With r2SCAN, we obtain for H_i in cubic CaF2 (charge -1, Oh symmetry) an average H–F bond length over 8 bonds to the defect H of 2.500 angstrom and a net spin magnetic moment of 0 μ_B.

Calculations on a (001)-cut slab of θ-Al2O3 (C2/m) with 6 cationic layers and vacuum on both sides (11.8 × 2.9 × 5.6 Å cell setting, bare surfaces, lateral lattice parameters relaxed, areas from the unrelaxed slab) with HSE06 on r2SCAN+rVV10 geometries (remark: not checked against measurements; the k-mesh can miss a band edge) yield an electron affinity from the bulk CBM, averaged over both surfaces of 4.41 eV.

With PBEsol on HSE06 geometries, we obtain for the Cl_C–Ti_Si pair in 4H-CSi (4H polytype, charge -1, spin 1, on the quasi-cubic site of C and the quasi-cubic site of Si, about Cs symmetry, nucleus: Si with 4 C at 1.82 to 1.94 Å, 2.69 Å from the atom with the most spin, mean of 2 alike) an atomic spin population (Voronoi partitioning) of 0.049 electrons.

With HSE06, we obtain for interstitial N near the interface of SiO2 on Si3N4 (1.3 Å into the amorphous Si3N4 from interface 1, bonded to 1 N + 1 Si at charge +1, bonded to 1 N + 2 Si at charge -1) (remark: one site in one model; this method missed its lab check) a U_eff (q = 0) of 1.98 eV.

Calculations on Re_Hf in hafnium zirconium oxide HfZrO4 in Cmmm with DD-RSH-CAM yield a highest stable charge state of 3 e.

Calculations on the etch step (*Si)Si(OH)3 + H2O(g) → *SiH + Si(OH)4(g) (H2O breaking the last Si-Si back bond; once the site has reacted with 2 H2O) on Si(110), with one H on each top Si atom (1.25 nm² cell) with r2SCAN+rVV10 (remark: so low a frequency is only rough) yield a ν_imag(TS) (lower bound) of 94 cm-1.

With rev-vdW-DF2, we obtain for Ti(CH3)Cl3 adsorbed on the H-precovered Si-terminated C54-TiSi2(111) surface (17.6 H/nm²) (periodic surface cell of 1.36 square nanometres) (remark: the surface itself rearranges; the layer rearranges into a higher form than its reference, and a lower one may exist; it may split as it lands; the layer has a lower arrangement that the search missed; the search may have missed a lower arrangement of the layer; may include a further rebuilding of the surface) a minimum adsorbate–surface Ti–Si distance of 2.47 angstrom, a shortest bond from adsorbate Ti to surface Ti of 3.05 angstrom, a minimum adsorbate–surface C–Si distance of 1.97 angstrom, a minimum adsorbate–surface Cl–Ti distance of 2.48 angstrom, an internal Ti-C bond length of the adsorbate of 2.51 angstrom and a maximum C–H bond distance in the adsorbate of 1.11 angstrom.

With RPBE, we obtain for diffusion of the interstitial F along the coincidence interface of Al3Sc(111) with Ti-terminated TiN(111) (matched at 1:4 surface cells, rotated by 0°, TiN strained by -3.4% and -3.4%) (remark: the same calculation in r2SCAN missed its lab check; an idealized interface) a migration barrier E_m, [10-1] direction of 0.58 eV, a migration barrier E_m, [-12-1] direction of 0.58 eV, a minimum migration barrier over directions, relative to the bulk value of 0.09 eV and a migration barrier in the easiest direction minus the bulk's, plus the segregation energy of -0.34 eV.

With ωB97X-D3(BJ), we obtain for the transition state of the gas-phase protolysis WCl4I + HI → WCl3I2 + HCl (doublet path) a modulus of the imaginary frequency ω‡ of 626 cm-1, a Hirshfeld charge of the first reactant fragment of -0.06 e and a summed atomic spin populations Σρ_spin of the reactant 1 fragment of 0.98.

With G₀W₀@r2SCAN + r2SCAN relaxation energies, we obtain for Pd_i in Al2MgO4 spinel (remark: a lower state may be missing; the guest may have taken a host atom's site; less sure for a partly filled d or f shell; an unsure finite-size correction; the host's gap may be too narrow; not converged with the cell's size; not checked against measurements) a charge-state transition level (3+/4+) referenced to the VBM of 1.78 eV.

With r2SCAN+rVV10, we obtain for the band of the bend of OH bonded to Si and Zr (mixed with the Si-O stretch of OH bonded to Si; one mode per cell) at the reacting site before the step Zr-O-H* + Hf(NMe2)4 → Zr-O-Hf(NMe2)3* + HNMe2 (earlier: ZrCl4 binds at O-H and loses Cl as HCl, then H2O replaces the grafted group's Cl with OH, releasing HCl (three times)) on α-cristobalite SiO2(101) with 4.9 single silanols per nm² (1.6 nm² cell) (remark: not checked against measurements) an infrared band strength per cell for out-of-plane polarisation of 8.2 km/mol.

Calculations on a single Ge adatom on the Ag(111) surface with PBEsol (remark: not checked against measurements) yield an adsorption energy relative to the free atom (negative = bound) of -3.325 eV.

With r2SCAN, we obtain for the As_Te–P_Te pair in cubic CdTe (charge +1, Cs symmetry, local vibrational mode: the highest of 4, mainly a stretch of As-P) a harmonic vibrational wavenumber of 360 cm-1 and a harmonic vibrational frequency (64-site supercell, single k-point) of 367 cm-1.

Calculations on wurtzite Zn0.67Mg0.33O with 8.33% of the anions replaced by S (fully relaxed, one Zn32Mg16O44S4 SQS, uniform switching through the layered hexagonal (P6_3/mmc) structure) with r2SCAN+rVV10 yield a mean anion shift relative to the cation sublattice of 1.229 angstrom and an effective anion charge averaged over the switching path of -1.99 e.

Calculations on the gas-phase protolysis MoHCp2(OH) + H2O → MoCp2(OH)2 + H2 with PW6B95-D3(BJ)//ωB97X-D3(BJ) (remark: the same calculation in ωB97M-V missed its lab check on activation energies) yield a H(TS) − H(separated reactants) at 298 K on the singlet (S = 0) surface of 196.7 kJ/mol.

Calculations on Ruddlesden-Popper Sr5Ti4O13 with 2 Ca for Sr in 2 formula units (lowest arrangement found, stress-free, space group Cc, the ideal Ruddlesden-Popper cell's axes a ≤ b, single domain at 0 K and fixed strain) with PBEsol (remark: the same calculation in r2SCAN+rVV10 missed its lab check; a very soft mode makes the permittivity uncertain along one axis; functionals disagree over twofold along one direction; the cell is polar, so this may be a frozen ferroelectric's response) yield a smallest eigenvalue of the static dielectric tensor of 50.7, a middle principal value of the diagonalised static permittivity tensor of 420 and a static dielectric constant ε_s (largest principal component) of 640.